formula, theory, root-mean-square displacement of Er along one axis at 0 K [Å], root-mean-square displacement of Sn along one axis at 0 K [Å], root-mean-square displacement of O along one axis at 0 K [Å]
pyrochlore erbium stannate, DFT (r2SCAN), 0.032, 0.028, 0.054